First-principles data

ordered Ge$_{0.5}$Si$_{0.5}$O$_2$ [Cmmm, orthorhombic] was studied in rigid-ion Morse (force field), where its energy relative to the P-421m order equals -0.585 meV/atom.